Simulation summary

rSCAN gives ZrSi₃O₈ in Pm, No. 6 (remark: doubtful: it includes the strain energy of another functional's geometry) a formation energy of -3.01 eV per atom.

DFT (PBE) gives Sn₄C₃Ge in P4̄3m, No. 215 a formation energy of 0.78 eV per atom.